Simulation summary

According to HSE06+D3, C18H10Cl2O2Se2 [P-1] (at a pressure of 4 GPa) (remark: doubtful) has a hole mass (harmonic mean over directions) of 3.587 m_e.
At the PET-OMat-S (machine-learned potential) level, Ni6PdPt [Fm-3m] shows a shear modulus (Hill average) of 84.37 GPa, a Young's modulus (Hill average) of 221.5 GPa, an elastic constant C11 of 269.2 GPa, an elastic constant C12 of 160.7 GPa, an elastic constant C44 of 113.5 GPa and a Poisson's ratio (Hill average) of 0.312.